DFT results

| crystal | space group | case | lab value | method | remark | result |
|---|---|---|---|---|---|---|
| Sc3ZrO | Cm, #8 | - | - | DFT (r2SCAN) | - | width of the hyperbolic range of photon energy 0.00 eV; chroma C* 2; lightness L* 77; redness a* -1; yellowness b* 1; least plasma energy over polarisations 0.90 eV |
| Mg4CdTe5 | I-4, #82 | temperature: 300 | - | r2SCAN+rVV10 | - | lattice thermal conductivity in its best direction at 300 K by the Boltzmann equation in r2SCAN 5.96 W/(m K); mean lattice thermal conductivity with one isotope of each element at 300 K by the Boltzmann equation in r2SCAN 5.92 W/(m K); share of the heat-carrying phonons' scattering that is by four-phonon collisions at 300 K by the Boltzmann equation in r2SCAN 16.0 %; free path beyond which half of the heat is carried at 300 K by the Boltzmann equation in r2SCAN 198.7 nm; lattice thermal conductivity along a at 300 K by the Boltzmann equation in r2SCAN 5.96 W/(m K); lattice thermal conductivity along b at 300 K by the Boltzmann equation in r2SCAN 5.96 W/(m K) |
| Cr3Si-type Mo3Si | - | - | Young's modulus = 294.2 GPa (293 K) | DFT (r2SCAN) | - | shear modulus 140 GPa; Young's modulus 357 GPa |
| BaTh3As4 | P6_3/mmc, #194 | - | - | linear response in r2SCAN | - | electron-phonon coupling λ 0.28 |
| Bi3ScSe6 | R-3 | (11-20) surface | - | r2SCAN+rVV10 | - | ionization energy 5.45 eV |
| ZrTi2N4 | Pnma, #62 | - | - | hybrid DFT (HSE06) | - | theoretical band gap 1.45 eV |
| TlLaF4 | P4/mmm | (001) surface | - | DFT (r2SCAN) | may be polar | surface energy 1.04 J/m2 |
| Co2B (321) | I4/mcm, #140 | - | - | DFT (r2SCAN) | - | surface energy 2.79 J/m2 |